Calculated properties

- Al(N(CH3)2)Cl2 adsorbed on Al/Cu-terminated η2-CuAl(001) (axes b < c < a): rev-vdW-DF2 zero-point energy change on adsorption 0.03 eV, net Bader charge on the adsorbate -0.42 e, work function change on adsorption (one adsorbate per 1.23 nm²) 0.18 eV, highest harmonic wavenumber of the adsorbate 3003 cm-1